First-principles data

r2SCAN gives α-quartz SiO2 (P3221) an energy relative to the P6422 structure of -8.24 meV/atom.

r2SCAN predicts that rutile TiO2 (remark: doubtful: it includes the strain energy of another functional's geometry) has an energy relative to the P6422 structure of -140.2 meV/atom.

PBE gives alpha-quartz-type CO2 (remark: doubtful: it includes the strain energy of another functional's geometry) an energy relative to the P6422 structure of -141.5 meV/atom.